vdW-DF2 gives the (001) surface of Zr6NO2 [Pnnm] (19.4 Å film) a D(E) averaged from about 0.2 eV below to about 0.2 eV above E_F of 0.637 states/eV per atom. r2SCAN+D3(BJ) predicts that HfSnSSe3 [#6] has a lattice parameter along the a axis of 6.163 Å, a unit cell dimension b of 3.736 Å, a unit cell dimension c of 6.612 Å, a crystal density of 6.180 g/cm3, an average nearest-neighbor distance of 2.613 Å and a ∠(a, c) of the conventional cell of 92.00 degrees. r2SCAN+D3(BJ)-ATM gives a Rb2OsF6(110) slab [#225] (slab thickness = 12.2 Å) an E_vac − E_VBM of 4.65 eV. mBEEF gives P(Si) (site 5 of 5) in Ti3Si5C8 [#8] (on 1 of 10 sublattice sites) a calculated widest DOS gap near the Fermi level E_F of 1.357 eV and a calculated energy gap between occupied and unoccupied states of 0.000 eV. GGA-PBEsol predicts that Au(Ni) in MnNi2Zn [#225] (on 1 of 16 sublattice sites) has a D(E) averaged from about 0.4 eV below to about 0.4 eV above E_F of 0.622 states/eV per atom, a spin polarisation of the electronic states near the Fermi level of -23.85 %, a net spin magnetic moment per cell of 33.67 Bohr magnetons and a highest spin moment of any atom of 3.280 Bohr magnetons. HSE gives a Hf4NbC2N3(010) slab [#8] (slab thickness = 4.5 Å) a D(E) averaged from about 0.2 eV below to about 0.2 eV above E_F of 0.267 states/eV per atom. HSE06+D3(BJ) predicts that Sb(S) in 1T-titanium disulfide (on 1 of 18 sublattice sites) has a calculated energy gap between occupied and unoccupied states of 0.000 eV. rev-vdW-DF2 predicts that a sheet of PdZrWSe6 [Cm] (1 layer) (remark: doubtful) has a workfunction of 5.57 eV. HSE gives Hf2TiVO8 [Pmmm] a highest spin moment of any atom of 0.825 Bohr magnetons. r²SCAN gives a Pt2AuZn6(100) slab [#12] (slab thickness = 8.1 Å) an average nearest-neighbor distance of 2.564 Å, a z_max − z_min of the slab's atomic positions of 6.830 Å and a minimum nearest-neighbour distance of 2.472 Å. r²SCAN predicts that P(S) (site 2 of 3) in La3AgSnS7 [#173] (on 1 of 14 sublattice sites) has a net spin magnetic moment per cell of 1 Bohr magnetons and a highest spin moment of any atom of 0.445 Bohr magnetons. HSE predicts that a Ta2Al(101) slab [#140] (slab thickness = 17.8 Å) has a workfunction of 4.16 eV. HSE gives Nb3WMo4 [#123] a D(E) averaged from about 0.4 eV below to about 0.4 eV above E_F of 0.476 states/eV per atom. GGA-PBEsol predicts that a La2Pt2SbP(11-20) slab [#156] (slab thickness = 8.8 Å) has an E_vac − E_VBM of 3.92 eV. r²SCAN predicts that neutral V(Os) in Li4OsH6 [#167] (periodic cell with 44 atoms) has a mean outward relaxation of the nearest neighbours around the defect of 0.245 Å and a largest displacement magnitude among host-lattice atoms of 0.329 Å. GGA-PBEsol predicts that Ti12Mo2FeNi [#65] has a D(E) averaged from about 0.4 eV below to about 0.4 eV above E_F of 1.350 states/eV per atom and a mixing enthalpy with respect to I4/mmm Ti6MoFe and I4/mmm Ti6MoNi of -5.341 meV/atom.